First-principles data

formula & case & method & remark & result \\
\hline
O vacancy near the interface of nitrided SiO2 on Si(001) & 1.1 Å into the Si from interface 1, total charge 0, reaction: Si-Si + H2 → Si-H + H-Si & r2SCAN + harmonic transition-state theory & one path at one site in one model; only H's modes are counted; no tunnelling; not checked against measurements & forward H/D kinetic isotope effect at 125 °C 3.3; forward H/D kinetic isotope effect at 400 °C 2.5; reverse H/D kinetic isotope effect at 125 °C 3.2; reverse H/D kinetic isotope effect at 400 °C 2.1 \\
an N dangling bond (backed by three Ga) near the interface of Si3N4 on the polar faces of GaN & 0.8 Å into the GaN from interface 2, the N face, (000-1), of GaN against Si3N4, total charge +1, reaction: N-H + H on an anion → bare N + H2 & r2SCAN + harmonic transition-state theory & one path at one site in one model; more than one step, with one saddle converged; only H's modes are counted; no tunnelling; not checked against measurements & forward H/D kinetic isotope effect at 125 °C 8.4; forward H/D kinetic isotope effect at 400 °C 3.2 \\
C dangling bond (three Si back bonds) near the interface of SiO2 with the polar faces of 4H-SiC & 0.8 Å into the 4H-SiC from interface 2, the C face, (000-1), of 4H-SiC against SiO2, total charge 0, reaction: C-F + H2O → C-OH + HF & r2SCAN + harmonic transition-state theory & one path at one site in one model; an end point may not be fully relaxed; the reactants have a lower arrangement; only H's modes are counted, with one too many at the saddle; no tunnelling; not checked against measurements & forward H/D kinetic isotope effect at 125 °C 1.1; forward H/D kinetic isotope effect at 400 °C 1.1 \\
an N dangling bond (backed by two Si) near the interface of SiO2 on Si3N4 & 4.9 Å into the amorphous Si3N4 from interface 1, total charge 0, reaction: N-H → bare N + H on a nearby anion & r2SCAN + harmonic transition-state theory & one path at one site in one model; only H's modes are counted; no tunnelling; not checked against measurements & forward H/D kinetic isotope effect at 125 °C 3.4; forward H/D kinetic isotope effect at 400 °C 2.3; reverse H/D kinetic isotope effect at 125 °C 3.6; reverse H/D kinetic isotope effect at 400 °C 2.3 \\
dangling bond on a silicon atom with two Si and one O nearest neighbors, in the vicinity of the Al2O3/Si(001) interface & 0.6 Å into the Si from interface 2, the lower (001) face of Si against Al2O3, total charge +1, reaction: Si-H + H in a bond of the channel → bare Si + H2 & r2SCAN + harmonic transition-state theory & one path at one site in one model; only H's modes are counted; no tunnelling; the same calculation in HSE06 missed its lab check & forward H/D kinetic isotope effect at 125 °C 2.2; forward H/D kinetic isotope effect at 400 °C 1.7; reverse H/D kinetic isotope effect at 125 °C 2.3; reverse H/D kinetic isotope effect at 400 °C 2.1 \\
regular Al-O bond near the a-Al2O3/a-InGaZn4O7 interface & 2.9 Å into the amorphous Al2O3 from interface 1, total charge 0, reaction: Al-O + H2O → Al-OH + H-O & r2SCAN + harmonic transition-state theory & one path at one site in one model; the bonds that change differ from those named; more than one step, with one saddle converged; only H's modes are counted, with one too many at the saddle; no tunnelling; not checked against measurements & forward H/D kinetic isotope effect at 125 °C 0.9; forward H/D kinetic isotope effect at 400 °C 1.0; reverse H/D kinetic isotope effect at 125 °C 0.9; reverse H/D kinetic isotope effect at 400 °C 0.9 \\
an N dangling bond (backed by three Ga) near the interface of Al2O3 on GaN(0001) & 1.0 Å into the GaN from interface 2, the N face, (000-1), of GaN against Al2O3, total charge +1, reaction: among the atoms of N-H + H on an anion, a step that breaks N-H, O-H, Al-O, Al-O and Al-O and forms N-H, O-Al and O-H & r2SCAN + harmonic transition-state theory & one path at one site in one model; a more direct path may be much lower; more than one step, with one saddle converged; the reactants have a lower arrangement; only H's modes are counted; no tunnelling; not checked against measurements & forward H/D kinetic isotope effect at 125 °C 4.1; forward H/D kinetic isotope effect at 400 °C 2.5 \\
defect-free Si-O bonding site near the interface of an a-SiO2 film on a-InGaZnO4 (model 2) & 2.1 Å into the amorphous SiO2 from interface 1, total charge 0, reaction: Si-O + a free H atom → Si• + H-O & r2SCAN + harmonic transition-state theory & one path at one site in one model; an end point may not be fully relaxed; a higher saddle may be missing; more than one step, with one saddle converged; only H's modes are counted; no tunnelling; not checked against measurements & forward H/D kinetic isotope effect at 125 °C 1.0; forward H/D kinetic isotope effect at 400 °C 1.2 \\
O vacancy close to the Si(001)/Si4O5N2 interface & 0.3 Å into the amorphous Si4O5N2 from interface 1, total charge +1, reaction: Si-H-Si → Si-Si + H on a nearby anion & r2SCAN + harmonic transition-state theory & one path at one site in one model; an end point may not be fully relaxed; more than one step, with one saddle converged; the path dips below its start; only H's modes are counted; no tunnelling; not checked against measurements & forward H/D kinetic isotope effect at 125 °C 2.1; forward H/D kinetic isotope effect at 400 °C 1.7 \\
V_O defect in the interface region of a-HfO2 on a-SiO2 & 1.2 Å into the amorphous HfO2 from interface 1, total charge +2, reaction: H in the O vacancy + H on a nearby anion → the vacancy + H2 & r2SCAN + harmonic transition-state theory & one path at one site in one model; an end point may not be fully relaxed; may include a change elsewhere in the stack; the path dips below its start; the reactants have a lower arrangement; only H's modes are counted; no tunnelling; not checked against measurements & forward H/D kinetic isotope effect at 125 °C 3.8; forward H/D kinetic isotope effect at 400 °C 2.4 \\
unsaturated bond on a Si atom bonded to three N atoms, close to the interface of Si3N4 on the polar faces of Al0.25Ga0.75N & 1.0 Å into the amorphous Si3N4 from interface 2, the N face, (000-1), of Al0.25Ga0.75N against Si3N4, total charge 0, reaction: among the atoms of Si• + HCl, a step that breaks N-Si and Si-H and forms N-H and Si-Cl & r2SCAN + harmonic transition-state theory & one path at one site in one model; a more direct path may be much lower; only H's modes are counted; no tunnelling; not checked against measurements & forward H/D kinetic isotope effect at 125 °C 1.8; forward H/D kinetic isotope effect at 400 °C 1.5 \\
vacant O site near the interface of orthorhombic-phase Hf0.5Zr0.5O2(100) on amorphous SiO2 & 0.7 Å into the orthorhombic Hf0.5Zr0.5O2 from interface 1, total charge +1, reaction: H in the O vacancy → the vacancy + H on a nearby anion & r2SCAN + harmonic transition-state theory & one path at one site in one model; only H's modes are counted; no tunnelling; not checked against measurements & forward H/D kinetic isotope effect at 125 °C 0.9; forward H/D kinetic isotope effect at 400 °C 1.1; reverse H/D kinetic isotope effect at 125 °C 2.2; reverse H/D kinetic isotope effect at 400 °C 1.8 \\
an O vacancy near the interface of amorphous Al2O3 on bixbyite In2O3(001) & 0.0 Å into the bixbyite In2O3 from interface 1, total charge 0, reaction: the O vacancy + H2 → 2 H on its cations & r2SCAN + harmonic transition-state theory & one path at one site in one model; only H's modes are counted; no tunnelling; not checked against measurements & forward H/D kinetic isotope effect at 125 °C 3.5; forward H/D kinetic isotope effect at 400 °C 2.5; reverse H/D kinetic isotope effect at 125 °C 2.3; reverse H/D kinetic isotope effect at 400 °C 1.8 \\
Si dangling bond back-bonded to two O atoms and one Si atom near the SiO2/Si0.75Ge0.25(110) interface (Si0.75Ge0.25 strained to Si) & 1.4 Å into the amorphous SiO2 from interface 1, total charge +1, reaction: Si-H + H in a bond of the channel → bare Si + H2 & r2SCAN + harmonic transition-state theory & one path at one site in one model; only H's modes are counted; no tunnelling; the same calculation in HSE06 missed its lab check & forward H/D kinetic isotope effect at 125 °C 3.2; forward H/D kinetic isotope effect at 400 °C 2.1; reverse H/D kinetic isotope effect at 125 °C 3.5; reverse H/D kinetic isotope effect at 400 °C 2.5 \\
V_O defect in the interface region of a-Al2O3 on a-InGaZnO4 & 1.5 Å into the amorphous InGaZnO4 from interface 1, total charge +2, reaction: H in the O vacancy + H on a nearby anion → the vacancy + H2 & r2SCAN + harmonic transition-state theory & one path at one site in one model; only H's modes are counted; no tunnelling; not checked against measurements & forward H/D kinetic isotope effect at 125 °C 2.2; forward H/D kinetic isotope effect at 400 °C 1.7 \\
dangling bond on an N atom bonded to two Si, near the Si2N2O–Si(001) interface & 0.9 Å into the amorphous Si2N2O from interface 1, total charge 0, reaction: N• + H2 → N-H + H & r2SCAN + harmonic transition-state theory & one path at one site in one model; the released atom ends up bonded, not free; an end point may not be fully relaxed; more than one step, with one saddle converged; the path dips below its start; only H's modes are counted; no tunnelling; not checked against measurements & forward H/D kinetic isotope effect at 125 °C 3.0; forward H/D kinetic isotope effect at 400 °C 2.3 \\
regular O atom near the a-HfO2/a-InGa3Zn2O8 interface & 2.0 Å into the amorphous HfO2 from interface 2, total charge +1, reaction: O-H → H on another O, sought towards the channel's middle & r2SCAN + harmonic transition-state theory & one path at one site in one model; only H's modes are counted; no tunnelling; not checked against measurements & forward H/D kinetic isotope effect at 125 °C 2.0; forward H/D kinetic isotope effect at 400 °C 1.6; reverse H/D kinetic isotope effect at 125 °C 3.5; reverse H/D kinetic isotope effect at 400 °C 2.3 \\
a Si dangling bond (backed by three C) near the interface of Al2O3 on 4H-SiC(0001) & 0.8 Å into the 4H-SiC from interface 1, the Si face, (0001), of 4H-SiC against Al2O3, total charge 0, reaction: Si• + HF → Si-F + H & r2SCAN + harmonic transition-state theory & one path at one site in one model; a route with other bond changes is lower; only H's modes are counted, with one too many at the saddle; no tunnelling; not checked against measurements & forward H/D kinetic isotope effect at 125 °C 2.5; forward H/D kinetic isotope effect at 400 °C 1.5; reverse H/D kinetic isotope effect at 125 °C 0.9; reverse H/D kinetic isotope effect at 400 °C 0.9 \\
a Ga dangling bond (backed by two As and one O) near the interface of Al2O3 on Ga-terminated GaAs(001) & 0.5 Å into the GaAs from interface 2, the lower cation-terminated (001) face of GaAs against Al2O3, total charge 0, reaction: Ga-H → bare Ga + H on a nearby anion & r2SCAN + harmonic transition-state theory & one path at one site in one model; only H's modes are counted; no tunnelling; not checked against measurements & forward H/D kinetic isotope effect at 125 °C 2.1; forward H/D kinetic isotope effect at 400 °C 1.7 \\
a Si dangling bond (backed by two Ge and one O) near the interface of HfO2/SiO2 on Si0.75Ge0.25(001) strained to Si & 0.4 Å into the Si0.75Ge0.25 from interface 4, the lower (001) face of Si0.75Ge0.25 against SiO2, total charge 0, reaction: Si-H + H′2 → Si-H′ + HH′ & r2SCAN + harmonic transition-state theory & one path at one site in one model; the reactants have a lower arrangement; only H's modes are counted; no tunnelling; the same calculation in HSE06 missed its lab check & forward H/D kinetic isotope effect at 125 °C 2.5; forward H/D kinetic isotope effect at 400 °C 2.2 \\
V_O defect in the interface region of a-HfO2 on a-In3GaZn2O8 & 2.0 Å into the amorphous HfO2 from interface 1, total charge +1, reaction: H in the O vacancy → the vacancy + H on a nearby anion & r2SCAN + harmonic transition-state theory & one path at one site in one model; may include a change elsewhere in the stack; only H's modes are counted; no tunnelling; not checked against measurements & forward H/D kinetic isotope effect at 125 °C 1.5; forward H/D kinetic isotope effect at 400 °C 1.5 \\
unsaturated bond on a Ga atom bonded to three N atoms, close to the interface of SiO2 on the polar faces of GaN & 0.7 Å into the GaN from interface 1, the Ga face, (0001), of GaN against SiO2, total charge 0, reaction: among the atoms of Ga• + HF, a step that breaks N-Ga, Ga-F and O-H and forms Ga-H, Ga-F and Ga-O & r2SCAN + harmonic transition-state theory & one path at one site in one model; a more direct path may be much lower; more than one step, with one saddle converged; only H's modes are counted, with one too many at the saddle; no tunnelling; not checked against measurements & forward H/D kinetic isotope effect at 125 °C 4.7; forward H/D kinetic isotope effect at 400 °C 2.1; reverse H/D kinetic isotope effect at 125 °C 2.0; reverse H/D kinetic isotope effect at 400 °C 1.4 \\
trivalent Si center back-bonded to two Si atoms and one O atom near the interface of Si(001)/SiO2/HfO2 & 0.5 Å into the Si from interface 4, the lower (001) face of Si against SiO2, total charge 0, reaction: Si-H + H′2 → Si-H′ + HH′ & r2SCAN + harmonic transition-state theory & one path at one site in one model; the reactants have a lower arrangement; only H's modes are counted; no tunnelling; the same calculation in HSE06 missed its lab check & forward H/D kinetic isotope effect at 125 °C 2.5; forward H/D kinetic isotope effect at 400 °C 2.2 \\
near-interface Si dangling bond with three O back-bonds at SiO2/Si-strained Si0.5Ge0.5(001) & 3.6 Å into the amorphous SiO2 from interface 2, total charge 0, reaction: Si• + H2 → Si-H + H & r2SCAN + harmonic transition-state theory & one path at one site in one model; only H's modes are counted; no tunnelling; the same calculation in HSE06 missed its lab check & forward H/D kinetic isotope effect at 125 °C 5.1; forward H/D kinetic isotope effect at 400 °C 3.0; reverse H/D kinetic isotope effect at 125 °C 2.3; reverse H/D kinetic isotope effect at 400 °C 1.8 \\
V_O defect in the interface region of a-HfO2 on a-In2O3 & 0.3 Å into the amorphous In2O3 from interface 2, total charge +1, reaction: H in the O vacancy → the vacancy + H on a nearby anion & r2SCAN + harmonic transition-state theory & one path at one site in one model; only H's modes are counted; no tunnelling; not checked against measurements & forward H/D kinetic isotope effect at 125 °C 1.7; forward H/D kinetic isotope effect at 400 °C 1.5 \\
an O vacancy near the interface of amorphous HfO2 on monolayer WSe2 & 2.0 Å into the amorphous HfO2 from interface 1, total charge +1, reaction: H in the O vacancy → the vacancy + H on a nearby anion & r2SCAN+rVV10 + harmonic transition-state theory & one path at one site in one model; only H's modes are counted; no tunnelling; not checked against measurements & forward H/D kinetic isotope effect at 125 °C 1.5; forward H/D kinetic isotope effect at 400 °C 1.4; reverse H/D kinetic isotope effect at 125 °C 4.8; reverse H/D kinetic isotope effect at 400 °C 2.7 \\
regular O atom near the a-Al2O3/a-InGa3Zn2O8 interface & 5.1 Å into the amorphous Al2O3 from interface 2, total charge +1, reaction: O-H → H on another O, sought towards the channel's middle & r2SCAN + harmonic transition-state theory & one path at one site in one model; only H's modes are counted; no tunnelling; not checked against measurements & forward H/D kinetic isotope effect at 125 °C 2.9; forward H/D kinetic isotope effect at 400 °C 2.1; reverse H/D kinetic isotope effect at 125 °C 3.0; reverse H/D kinetic isotope effect at 400 °C 2.2 \\
In dangling bond (backed by two As and two O) near the interface of Al2O3 on In-terminated InAs(001) & 1.0 Å into the InAs from interface 1, the upper cation-terminated (001) face of InAs against Al2O3, total charge 0, reaction: In• + H2 → In-H + H & r2SCAN + harmonic transition-state theory & one path at one site in one model; the released atom ends up bonded, not free; may include a change elsewhere in the stack; a carrier stays in the bands, so the reacting atoms have another charge; only H's modes are counted; no tunnelling; not checked against measurements & forward H/D kinetic isotope effect at 125 °C 4.6; forward H/D kinetic isotope effect at 400 °C 2.9; reverse H/D kinetic isotope effect at 125 °C 3.0; reverse H/D kinetic isotope effect at 400 °C 2.0 \\
V_O defect in the interface region of a-Al2O3 on a-SiO2 & 1.2 Å into the amorphous Al2O3 from interface 1, total charge +2, reaction: H in the O vacancy + H on a nearby anion → the vacancy + H2 & r2SCAN + harmonic transition-state theory & one path at one site in one model; an end point may not be fully relaxed; more than one step, with one saddle converged; the reactants have a lower arrangement; only H's modes are counted, with one too many at the saddle; no tunnelling; not checked against measurements & forward H/D kinetic isotope effect at 125 °C 1.4; forward H/D kinetic isotope effect at 400 °C 1.1 \\
regular Zn-O bond near the a-HfO2/a-InGaZn4O7 interface & 1.9 Å into the amorphous InGaZn4O7 from interface 2, total charge 0, reaction: Zn-O + H2 → Zn-H + H-O & r2SCAN + harmonic transition-state theory & one path at one site in one model; may include a change elsewhere in the stack; only H's modes are counted; no tunnelling; not checked against measurements & forward H/D kinetic isotope effect at 125 °C 2.3; forward H/D kinetic isotope effect at 400 °C 2.1 \\
near-interface O vacancy at Al2O3 on cation-terminated In0.5Ga0.5As(001) & 0.1 Å into the In0.5Ga0.5As from interface 1, the upper cation-terminated (001) face of In0.5Ga0.5As against Al2O3, total charge +1, reaction: H in the O vacancy → the vacancy + H on a nearby anion & r2SCAN + harmonic transition-state theory & one path at one site in one model; only H's modes are counted; no tunnelling; not checked against measurements & forward H/D kinetic isotope effect at 125 °C 2.0; forward H/D kinetic isotope effect at 400 °C 1.6; reverse H/D kinetic isotope effect at 125 °C 5.7; reverse H/D kinetic isotope effect at 400 °C 2.9 \\
V_O defect in the interface region of a-Al2O3 on a-In3GaZn2O8 & 5.1 Å into the amorphous Al2O3 from interface 2, total charge +1, reaction: H in the O vacancy → the vacancy + H on a nearby anion & r2SCAN + harmonic transition-state theory & one path at one site in one model; only H's modes are counted; no tunnelling; not checked against measurements & forward H/D kinetic isotope effect at 125 °C 1.9; forward H/D kinetic isotope effect at 400 °C 1.6; reverse H/D kinetic isotope effect at 125 °C 4.4; reverse H/D kinetic isotope effect at 400 °C 2.5 \\